{"compound": "HgIn₂Te₂", "space_group": "P2₁/m", "method": "r2SCAN+rVV10", "formation energy [eV/atom]": -0.27}
{"compound": "C₁₀H₆CrO₅", "space_group": "P-1", "method": "r2SCAN+rVV10", "formation energy [eV/atom]": -0.44}
{"compound": "Hf4MoZn3", "space_group": "P4/mmm", "method": "r2SCAN", "formation energy [eV/atom]": -0.22}
{"compound": "LuScO₂I₂", "space_group": "C2/m", "method": "r2SCAN+rVV10", "formation energy [eV/atom]": -2.89}
{"compound": "BaLa2Ge2S8", "space_group": "Cc", "method": "r2SCAN+rVV10", "formation energy [eV/atom]": -1.62}
{"compound": "Mn₃Pd₇Cu₂", "space_group": "Fmmm", "method": "r2SCAN", "formation energy [eV/atom]": -0.34}
{"compound": "Mn₂GaC MAX phase", "method": "r2SCAN", "formation energy [eV/atom]": -0.17}
{"compound": "MgRhSi₂", "space_group": "Cmcm", "method": "r2SCAN", "formation energy [eV/atom]": -0.52}
{"compound": "Ag₃Zn₃Al₂", "space_group": "C2/m", "method": "r2SCAN", "formation energy [eV/atom]": 0.01}
{"compound": "Tl2CeCu2Se4", "space_group": "C2/m", "method": "r2SCAN+rVV10", "formation energy [eV/atom]": -0.89}
{"compound": "Y4AlSe3", "space_group": "Cmmm", "method": "r2SCAN+rVV10", "formation energy [eV/atom]": -1.64}
{"compound": "Tl₃Mg₂USe₆", "space_group": "C2/m", "method": "r2SCAN+rVV10", "formation energy [eV/atom]": -1.08}
{"compound": "C₃₄H₃₅N₃O₂", "space_group": "P1", "method": "r2SCAN+rVV10", "formation energy [eV/atom]": -0.08}
{"compound": "NiRuSe₄", "space_group": "P2₁/c", "method": "r2SCAN", "formation energy [eV/atom]": -0.42}
{"compound": "KTl₂V₃F₁₂", "space_group": "R-3m", "method": "r2SCAN+U", "formation energy [eV/atom]": -2.96}
{"compound": "Na₂Sc₂TiS₆", "space_group": "C2/m", "method": "r2SCAN", "formation energy [eV/atom]": -1.86}
{"compound": "Na₂AgSnCl₈", "space_group": "P-1", "method": "r2SCAN+rVV10", "formation energy [eV/atom]": -1.34}
{"compound": "VMn5Ru6", "space_group": "Cmmm", "method": "r2SCAN", "formation energy [eV/atom]": -0.18}
{"compound": "C₁₂H₉ClN₂O₂Ru", "space_group": "P-1", "method": "r2SCAN+rVV10", "formation energy [eV/atom]": -0.20}
{"compound": "Mn₄AuGaC₂", "space_group": "P-6m2", "method": "r2SCAN", "formation energy [eV/atom]": -0.14}
{"compound": "Am3O3S", "space_group": "R-3", "method": "r2SCAN", "formation energy [eV/atom]": -2.90}
{"compound": "Sr₂InNpS₆", "space_group": "P2₁/c", "method": "r2SCAN+rVV10", "formation energy [eV/atom]": -1.69}
{"compound": "MgAg₅", "space_group": "Amm2", "method": "r2SCAN", "formation energy [eV/atom]": -0.06}
{"compound": "CaMgAu4Sn2", "space_group": "R-3m", "method": "r2SCAN", "formation energy [eV/atom]": -0.46}
{"compound": "Al₂Sn₂Se₅", "space_group": "C2/m", "method": "r2SCAN+rVV10", "formation energy [eV/atom]": -0.64}
{"compound": "C₈H₈O₂S₂", "space_group": "P-1", "method": "r2SCAN+rVV10", "formation energy [eV/atom]": -0.17}
{"compound": "Sc₃InO", "space_group": "Cmcm", "method": "r2SCAN", "formation energy [eV/atom]": -1.56}
{"compound": "HoPdSn", "space_group": "Pnma", "method": "r2SCAN", "formation energy [eV/atom]": -0.98}
{"compound": "Ca₃Pd₇P₂", "space_group": "Cmmm", "method": "r2SCAN", "formation energy [eV/atom]": -0.83}
{"compound": "CsNaVSe₃", "space_group": "Cmcm", "method": "r2SCAN+rVV10", "formation energy [eV/atom]": -1.18}
{"compound": "MgVI₆", "space_group": "R-3m", "method": "r2SCAN+U+rVV10", "formation energy [eV/atom]": -0.54}
{"compound": "Ce₈Gd₂O₁₉", "space_group": "P-4m2", "method": "r2SCAN", "formation energy [eV/atom]": -3.69}